the reaction RuO(OH)* → RuO2* + H* on Ru(0001) / RPBE//rev-vdW-DF2 (remark: this method puts whole depositions too far uphill) / ΔrE for separately adsorbed species: 0.18 eV
reaction H2O* + I* → HI* + OH* on the Mo(321) surface / optB88-vdW//rev-vdW-DF2 (remark: not checked against measurements) / ΔrE for separately adsorbed species: 0.71 eV